Simulation summary

According to HSE06, with the vacuum from r2SCAN+rVV10, a (0001) slab of hexagonal KAs4O6Cl [P6/mmm] has an ionisation energy by HSE06 of 7.05 eV and an electron affinity by HSE06 at the most stable face of 2.43 eV.